Calculated properties

| formula | symmetry | case | theory | remark | result |
|---|---|---|---|---|---|
| CH2OH adsorbed on Ru(0001) precovered with 2.5 acac per nm² | - | 1.59 nm² cell, acac: acetylacetonate | rev-vdW-DF2 | this method missed its lab check on clean surfaces; the clean surface's cell may differ in width | change in adsorption energy relative to the clean surface (positive = weaker binding) 0.10 eV |
| monoclinic HfO2 | P21/c | C on O's site next to Si on Hf's site, on the O site with 4 Hf neighbours at a mean 2.20 Å, net spin 1 μB at charge +1 and 0 μB at charge 0 | HISS + one-dimensional multiphonon theory with HSE06 coupling | it has rearranged away from the named sites; one charge is never the lowest (negative U); other routes probably dominate; such values missed their lab check badly, and real capture can be far faster | electron capture cross-section σn at room temperature via direct multiphonon emission, defect charge q = +1 before capture 3.6e-18 cm² |
| InGaZnO4 | #10 | Au substitutional on Ga (AuGa), Ga and Zn ordered in rows, charge -1, spin 1/2, about Cs symmetry, nucleus: O with 1 Ga at 1.91 Å, 2 Zn at 2.03 Å and 1 Au at 2.14 Å, 2.14 Å from the atom with the most spin | r²SCAN on HSE06 geometries | in a test radical the isotropic part was over 25% off the all-electron value | isotropic hyperfine parameter a for ¹⁷O -51.0 MHz; A_dip(¹⁷O) (A∥ = A_iso + 2A_dip) -18.6 MHz |
| the aqueous cleavage of the Ga-N bond of Ga(OH)F(H2O)-NHGa(OH)2(H2O) (a cluster model of GaN) by HF2⁻ | - | 3 further explicit waters, etchant at 1 mol/L, an alternative to the lowest path found, a path on which the metal first binds the new group | r²SCAN-D4/SMD//B3LYP-D4 | this method missed its lab check; the metal has fewer neighbors than in many solids, so may react far more easily than its film; the metal may hold too few waters; ωB97M-V's barriers on metals are below measured ones; forms with a further bridge, which can be much lower, were left out | activation free energy at 25 °C (largest rise from the reactants or any earlier minimum) 69.1 kJ/mol |